Zn2Lu(001) (Imma, #74), terminated by 2 Zn over Lu
functional: DFT-r2SCAN
work function Φ: 4.2 eV

inverse perovskite InTi3N(111), terminated by Ti3In over N
functional: DFT-r2SCAN
work function Φ: 4.2 eV

Zr6CON(101) (P42nm, #102), terminated by Zr over N, Zr, Zr and C
functional: DFT-r2SCAN
work function Φ: 3.1 eV

TiLaAsO2(001) (Cmcm, #63), terminated by half a layer of O over Ti
functional: DFT-r2SCAN
work function Φ: 4.0 eV